First-principles data

Task: estimate the DD-r²SCAN result for a substitutional Ge atom neighboring the F interstitial in Si (total magnetic moment 1 μB for q = 0 and 0 μB for q = -1, metastable configuration at q = 0) (remark: one charge is never the lowest (negative U); the pair isn't bound at some charges; such values missed their lab check).
Answer: vertical PL energy, conduction band electron captured by the defect at q = 0 0.92 eV and vertical hole photoionization energy of the defect in charge state 0 0.23 eV

Task: estimate the DD-r²SCAN result for an Os-on-Ga substitution in β-Ga2O3 (Ga sublattice position coordinated by 6 O atoms, mean separation 2.00 Å, total spin magnetization 2 μB (charge state +1), 1 μB (charge state 0)) (remark: such values missed their lab check).
Answer: vertical PL energy, conduction band electron captured by the defect at q = +1 0.62 eV and vertical optical transition energy for electron ionization at q = 0 2.35 eV

Q: What does DD-r²SCAN give for an As-on-Si substitution neighboring a Cl-on-C substitution in 4H-SiC (in the hh configuration (C on h, Si on h), M = 0 μB (q = +2) and 1 μB (q = +1), metastable structure at q = +2) (remark: depends on the cell's size; such values missed their lab check)?
A: The vertical PL energy, conduction band electron captured by the defect at q = +2 is 0.76 eV, the vertical optical transition energy for electron ionization at q = +1 is 1.93 eV, the vertical emission energy for recombination of a valence band hole with the defect in charge state +1 is 1.57 eV and the vertical hole photoionization energy of the defect in charge state +2 is 2.74 eV.

Q: What does HISS give for N on O's site in HfZrO4 [Pc] (on the O site with 2 Hf + 2 Zr neighbours at a mean 2.19 Å, and after taking an electron on the O site with 2 Hf + 2 Zr neighbours at a mean 2.19 Å, net spin 0 μB at charge +5 and 1 μB at charge +4, in a metastable form at charge +4) (remark: it has rearranged away from the named sites; one charge is never the lowest (negative U); an unsure charge correction; a lower structure may be missing; the host also self-traps holes; such values missed their lab check)?
A: The vertical emission energy for recombination of a valence band hole with the defect in charge state +4 is 3.06 eV and the vertical hole photoionization energy of the defect in charge state +5 is 5.91 eV.